With rev-vdW-DF2//r2SCAN+rVV10, we obtain for the reaction [C5H7O2]* + MoF6 → F* + [C5H7O2]MoF5* at a full inhibitor layer of acetylacetone (enol) (bound by Hacac → C5H7O2* + H*; 0.7 per nm²) on a-SiO2 with an OH site density of 4.1 sites/nm² (1.45 nm² cell) (remark: not checked against measurements; a product has no bond to the surface, and might desorb; one patch of a glass that a learned potential made; other bonds change too; the slab has a lower form) a reaction energy (from the separated reactants to the adsorbed products) of -0.84 eV. Calculations on a free-standing (001) film of 8 cation layers cut from polar orthorhombic (Pca21) ZrO2 (polar axis c, with 2 × (O replaced by 2 F) on each face per 27 Å² cell, faces named by its polarization as cut) with r2SCAN+rVV10 (remark: not checked against measurements; the film left that phase as it relaxed, and what it became depends on the search) yield a change from the bulk in the spacing between cation layers 1 and 2 (counted from the polarization's positive face) of 11.1 %, a change from the bulk in the spacing between cation layers 2 and 3 (counted from the polarization's positive face) of -7.8 %, a change from the bulk in the spacing between cation layers 3 and 4 (counted from the polarization's positive face) of 11.1 %, a change from the bulk in the spacing between cation layers 4 and 5 (counted from the polarization's positive face) of -8.0 %, a change from the bulk in the spacing between cation layers 5 and 6 (counted from the polarization's positive face) of 11.1 % and a change from the bulk in the spacing between cation layers 6 and 7 (counted from the polarization's positive face) of -7.9 %. With harmonic transition-state theory on RPBE//rev-vdW-DF2, we obtain for splitting of chemisorbed SiBrI3 into adsorbed SiI3 and a bromine adatom on Si-terminated MoSi2(112) with the tetragonal structure a log10 of the backward rate constant in s⁻¹ (300 °C, per site at unit coverages) of -2.1 and a log10 of the reaction probability per collision from the gas (300 °C) of -8.3. Calculations on the gas-phase dissociation TeCl(NEtMe) → TeCl + NEtMe with CCSD(T)//ωB97X-D3(BJ) (remark: not checked against measurements) yield a bond dissociation energy at 0 K of 2.03 eV. With B3LYP-D4/C-PCM, we obtain for the first transition state in the aqueous oxidation of the Si-Sb bond of SiH2(OH)-SbH2 (a cluster model of antimony-doped silicon) by peracetic acid (3 further explicit waters, etchant at 1 mol/L, multistep oxidation; at this point: Sb-O forms and O-O breaks) a Si-Sb distance (bond to the leaving group) of 2.598 Å and a magnitude of the imaginary frequency of 518 cm-1. With r2SCAN on r2SCAN+rVV10 geometries, we obtain for a freestanding HfO2 membrane with (010) faces and 6 cation layers, derived from the polar oIII polymorph (Pca2_1) (polar axis c, with 1 × (3 O replaced by 2 N) on each face per 26 Å² cell) (remark: not checked against measurements) a surface energy (mean of both faces, relative to the crystal and free NH3 and H2O at 0 K) of 5.16 J/m², an energy relative to the bulk monoclinic (P21/c) phase and free NH3 and H2O at 0 K of 1474.6 meV per cation, an energy of the crystal that it was cut from relative to the bulk monoclinic (P21/c) phase of 61.7 meV per cation, an energy change from the bare film (per 3 O replaced by 2 N, taking up NH3 and giving off H2O, negative if favorable) of 5.060 eV and a magnitude of the difference between its faces' vacuum levels of 0.00 eV. With HSE06, we obtain for a C vacancy near the interface of SiO2 on 4H-SiC(11-20) (3.8 Å into the 4H-SiC from interface 2, at a site bonded to 4 Si) (remark: one site in one model; this method missed its lab check) an isotropic Si-29 hyperfine coupling of the atom with the most spin (charge state +1) of -162.0 MHz. With optB88-vdW//rev-vdW-DF2, we obtain for the reaction Ru(EtCp)2* → Ru(cyclo[C(CHCH3)CHCHCHCH])(EtCp)* + H* on Al-terminated RuAl(100) (remark: this method puts whole depositions too far uphill; a bond is so stretched that an adsorbate may be little more than its pieces) a reaction energy (each species adsorbed separately) of -1.05 eV. Calculations on O diffusion along the Σ13 (431)[-111] symmetric tilt grain boundary in bcc Mo with RPBE (remark: the same calculation in r2SCAN missed its lab check) yield an activation energy including any defect formation (along [-111]) of 0.72 eV and an activation energy including any defect formation (along [2-57]) of 1.26 eV. With r2SCAN-D4//ωB97X-D3(BJ), we obtain for the formation of the Sn(SiH3)⁺/H⁻ ion pair in electron collisions with free SnH(SiH3) molecules (remark: not checked against measurements) a thermochemical threshold energy at 0 K of 9.09 eV. With r2SCAN+rVV10 on r2SCAN geometries, we obtain for an interstitial Li solute atom in organically modified silicate glass (SiCOH) with two methyl groups to every three Si (Fermi level at mid-gap) (remark: not checked against measurements; the glass is a bond-switching model) a most stable charge state of 1 e. With r2SCAN ΔSCF on r2SCAN+rVV10 geometries, we obtain for a surface In atom (bonded to 4 O, and to 2 F of the adsorbate; 1.2 Å below the adsorbate-free surface's top heavy atom) beside reacted ClF3 (split into ClF2O (with O from the slab, on In) and F (on In)) on InGaZnO4 (amorphous, 6.9 surface OH per nm²) (coverage 0.86 per nm²) (remark: its lab check passed, but had no case like this; one small patch, and a learned potential made the glass; the surface is metastable, as it has a lower form; other products may be lower) a core-level In 3d5/2 binding-energy shift (relative to the substrate's own line) of 0.33 eV, an initial-state part of the In 3d5/2 shift (relative to the substrate's own line) of -0.10 eV and a final-state (screening) part of the In 3d5/2 shift (relative to the substrate's own line) of 0.43 eV. Calculations on the gas-phase dissociative electron attachment e⁻ + InCl3(NMe3) → InCl2(NMe3) + Cl⁻ with r2SCAN-D4//ωB97X-D3(BJ) (remark: not checked against measurements) yield a thermochemical threshold energy at 0 K of 0.43 eV. Calculations on orthorhombic molybdenum(II) bromide (MoBr2) (Cmce) with optB88-vdW//rev-vdW-DF2 (remark: not checked against measurements) yield a formation energy (from solid Mo and Br₂ gas) of -0.93 eV per atom. With r2SCAN+rVV10, we obtain for lone Cu atom on a substrate-free h-BN monolayer with a four-atom hole left by taking out one B and its three nearest neighbours (where it lands) (remark: this method missed its lab check) a distance from the sheet's mid-plane of 0.00 Å. With ωB97M-V//ωB97X-D3(BJ), we obtain for gaseous RhI(CO)2⁺ (cation of: dicarbonyliodorhodium) a ground-state spin multiplicity of 2.